Simulation summary

Calculations on the gas-phase dissociative electron attachment e⁻ + Al(vinyl)Cl2 → Al(vinyl)Cl + Cl⁻ with CCSD(T)//ωB97X-D3(BJ) (remark: not checked against measurements) yield a thermochemical threshold energy at 0 K of 1.61 eV.
Calculations on the gas-phase ion-pair formation e⁻ + Ni(CO)3(NCMe) → Ni(CO)2(NCMe)⁻ + CO⁺ + e⁻ (NCMe: acetonitrile) with B2GP-PLYP-D3(BJ)//ωB97X-D3(BJ) (remark: not checked against measurements) yield a thermochemical threshold energy at 0 K of 15.27 eV.
Calculations on electron-impact cracking of GaCl2(NH3) gas to GaCl(NH3)⁺ + Cl + 2e⁻ with r2SCAN-D4//ωB97X-D3(BJ) (remark: not checked against measurements) yield a thermochemical threshold energy at 0 K of 10.74 eV.
Calculations on the gas-phase dissociative electron attachment e⁻ + Nb(OMe)3 → Nb(OMe)2⁻ + OCH3 with r2SCAN-D4//ωB97X-D3(BJ) (remark: not checked against measurements) yield a thermochemical threshold energy at 0 K of 3.51 eV.
With B2GP-PLYP-D3(BJ)//ωB97X-D3(BJ), we obtain for dissociative ionization of gaseous RuBr2(CO)2 to RuBr2(CO)⁺ + CO + 2e⁻ by electron impact (remark: not checked against measurements; a ground state's spin is unsure) a thermochemical threshold energy at 0 K of 10.84 eV.
With PBE0-D3(BJ)//ωB97X-D3(BJ), we obtain for the reaction Ge(O)H(g) + e⁻ → GeH(g) + O⁻(g) (remark: not checked against measurements) a thermochemical threshold energy at 0 K of 3.10 eV.
Calculations on the gas-phase ion-pair formation e⁻ + MoCp2(OMe) → MoCp(OMe)⁺ + Cp⁻ + e⁻ with B2GP-PLYP-D3(BJ)//ωB97X-D3(BJ) (remark: not checked against measurements) yield a thermochemical threshold energy at 0 K of 7.49 eV.
With ωB97M-V//ωB97X-D3(BJ), we obtain for the gas-phase dissociative ionization e⁻ + Zr(allyl)Cl3 → ZrCl3 + allyl⁺ + 2 e⁻ (remark: not checked against measurements) a thermochemical threshold energy at 0 K of 10.74 eV.
Calculations on the gas-phase dissociative electron attachment e⁻ + GaMe3(OH2) → GaMe2(OH2)⁻ (as loosely held pieces) + CH3 with r2SCAN-D4//ωB97X-D3(BJ) (remark: not checked against measurements) yield a thermochemical threshold energy at 0 K of 2.03 eV.
With PBE0-D3(BJ)//ωB97X-D3(BJ), we obtain for the gas-phase dissociative electron attachment e⁻ + AlH(tBu) → AlH⁻ + tBu (remark: not checked against measurements) a thermochemical threshold energy at 0 K of 1.12 eV.
With B2GP-PLYP-D3(BJ)//ωB97X-D3(BJ), we obtain for the gas-phase dissociative ionization e⁻ + TaCl2I → TaClI + Cl⁺ + 2 e⁻ (remark: not checked against measurements; a ground state's spin is unsure) a thermochemical threshold energy at 0 K of 17.71 eV.
Calculations on the gas-phase dissociative electron attachment e⁻ + IrMeCl2 → IrCl2⁻ + CH3 with ωB97M-V//ωB97X-D3(BJ) (remark: not checked against measurements) yield a thermochemical threshold energy at 0 K of -0.80 eV.
Calculations on the gas-phase dissociative ionization e⁻ + BMe(OH2) → BMe + H2O⁺ + 2 e⁻ with B2GP-PLYP-D3(BJ)//ωB97X-D3(BJ) (remark: not checked against measurements) yield a thermochemical threshold energy at 0 K of 12.67 eV.
With r2SCAN-D4//ωB97X-D3(BJ), we obtain for the gas-phase dissociative ionization e⁻ + MoCp2 → MoCp⁺ + Cp + 2 e⁻ (remark: not checked against measurements) a thermochemical threshold energy at 0 K of 11.06 eV.
With r2SCAN-D4//ωB97X-D3(BJ), we obtain for dissociative ionization of gaseous IrCl2(NH2) to IrCl2⁺ + NH2 + 2e⁻ by electron impact (remark: not checked against measurements) a thermochemical threshold energy at 0 K of 12.40 eV.
Calculations on the reaction WOCl4(g) + e⁻ → WOCl3⁻(g) + Cl(g) with CCSD(T)//ωB97X-D3(BJ) (remark: not checked against measurements; some of this molecule's thresholds have a large triples correction) yield a thermochemical threshold energy at 0 K of 0.45 eV.